First-principles data

Formula & Case & Functional & Energy relative to the unstrained structure [meV/atom] & Half-trace of the in-plane stress tensor (compression negative) [GPa] \\
\hline
kochkarite (PbBi4Te7) & -1.5% biaxial strain in the (0001) plane & PET-OMAD-S+D3(BJ) (machine-learned potential) & 2.018 & -0.739 \\